DFT results

HSE06-D3(BJ)//r²SCAN+rVV10 gives the reaction [C2F3O2]* + Hf(NMe2)4 → NMe2* + [C2F3O2]Hf(NMe2)3 (Hf(NMe2)4 = tetrakis(dimethylamido)hafnium) at a full inhibitor layer of CF3COOH (bound by CF3COOH + OH* → C2O2F3* + H2O; 3.4 per nm²) on amorphous SiO2 with 4.1 OH per nm² (1.45 nm² cell) (remark: not checked against measurements; one patch of a glass that a learned potential made; the separated products may be too high; the slab has a lower form) a reaction energy (from the separated reactants to the separated products) of -1.11 eV.

r²SCAN predicts that a Ga atom (bonded to 4 O; 3.08 Å from the defect) at interstitial H (charge -1; as H on metal; nearest metals Zn at 1.7 Å, Ga at 1.8 Å, Zn at 2.2 Å, Ga at 2.9 Å and Ga at 3.1 Å) in low-density non-crystalline InGaZnO4 (mass density 5.53 g/cm³) (remark: such values missed their lab check; a learned potential made the glass; usually not the lowest form at this charge) has a quadrupole coupling C_Q of ⁷¹Ga of 18.3 MHz and a field-gradient asymmetry η of 0.40.

r²SCAN+rVV10 predicts that the reaction O-H* + Ti(NMe2)4 → O-Ti(NMe2)3* + HNMe2 (first ligand exchange) on hydroxylated monoclinic ZrO2(-111), with 4.5 bridging OH per nm² (1.33 nm² cell) (remark: this method missed its lab check on barriers) has an activation barrier (from the adsorbed state) of 0.19 eV, a transition-state energy (relative to the separated reactants) of -1.55 eV, a reverse barrier (from the adsorbed products) of 0.23 eV and an overall barrier (largest rise from any state to a later one, desorption included) of 0.19 eV.

r²SCAN-D4/SMD//B3LYP-D4 predicts that the aqueous reaction H3PO4 + Al(OH)2(OAl(OH)2(H2O))(H2O) → P(O)(OH)2(OAl(OH)2(H2O)) + Al(OH)3(H2O) (un-ionized molecules at 1 M in pure water, without explicit solvation) (remark: checked against only a few measurements) has a Gibbs energy of reaction at 25 °C of 3.4 kJ/mol.

ωB97X-D3(BJ) gives gaseous WF5(SH)⁻ (doublet, anion of: pentafluoro(sulfanyl)tungsten) a zero-point energy of 0.548 eV, a lowest harmonic wavenumber of 112 cm-1 and a highest harmonic wavenumber of 2729 cm-1.

r²SCAN ΔSCF on r²SCAN+rVV10 geometries gives a surface Cu atom (bonded to 9 Cu, and to Ge of the adsorbate; level with the adsorbate-free surface's top heavy atom; one of 3 alike) beside reacted GeH2 (split into Ge (on Cu) and 2 × H (on Cu)) on clean Cu(111) surface (adsorbed at an areal density of 1.14/nm²) (remark: its lab check passed, but had no case like this; other products may be lower) a core-level Cu 2p3/2 binding energy (from the Fermi level, calibrated to one measured line) of 932.88 eV, a core-level Cu 2p3/2 binding-energy shift (relative to the substrate's own line) of 0.07 eV, an initial-state part of the Cu 2p3/2 shift (relative to the substrate's own line) of 0.16 eV and a final-state (screening) part of the Cu 2p3/2 shift (relative to the substrate's own line) of -0.09 eV.

r²SCAN on r²SCAN+rVV10 geometries predicts that an O atom (bonded to N) of intact adsorbed NO on clean Rh(111) surface (adsorbed at an areal density of 1.01/nm²) has a Bader charge of O (ground state) of -0.44 e, a Bader charge of O (with the core hole, counting its charge) of -0.44 e and an adsorbate's gain of Bader electrons with the core hole (which overstates the charge transfer) of 0.95.

transition-state theory on r²SCAN+rVV10 predicts that the etch step (*Si)2(*SiH)SiH + HF(g) + H2O(g) → (*Si)2(*SiH)SiF + H2(g) + H2O(g) (HF replacing H, with H2O as the proton's relay) on Si(100) 2×1 with both atoms of every dimer bearing one H (simulation cell with a 1.18 nm² cross-section parallel to the surface) (remark: this method missed its lab check on barriers) has a log10 of the rate constant of crossing the barrier in s⁻¹ (from the adsorbed state, 25 °C) of -5.1, a log10 of the rate constant of crossing the barrier in s⁻¹ (from the adsorbed state, 250 °C) of 2.1 and a log10 of the rate constant of crossing the barrier in s⁻¹ (from the adsorbed state, 600 °C) of 5.9.

r²SCAN+rVV10 predicts that wurtzite Al0.67Sc0.33N alloyed with B at 16.7% of the cation sites (film orientation (0001), -1% biaxial strain, single quasi-random Al24Sc16B8N48 supercell, mono-domain) (remark: not checked against measurements) has an elastic constant C11 of 300 GPa, an elastic constant C12 of 162 GPa, an elastic constant C13 of 127 GPa, an elastic constant C33 of 227 GPa and an elastic constant C44 of 90 GPa.

RPBE//rev-vdW-DF2 gives the TaBr* + H* → Ta* + HBr* step on the Al-terminated (110) facet of Al3Ta (remark: a lower minimum lies just before the saddle; the top lies below the separated reactants or products) an activation barrier from the separately adsorbed reactants of 2.02 eV.

rev-vdW-DF2 gives decomposition of adsorbed CH3OH to adsorbed CH3 and adsorbed OH on the Co(0001) surface (remark: not checked against measurements) a reaction energy (each species adsorbed separately) of -0.97 eV.

DD-RSH-CAM predicts that an antimony atom occupying a scandium lattice site in ordered Sc0.125Al0.875N (space group Cm, #8) (ordered phase of the alloy) has a distance from the Sb atom to its nearest neighbour, N (charge -2) of 2.11 Å and a displacement of the Sb atom from the lattice site (charge -2) of 0.43 Å.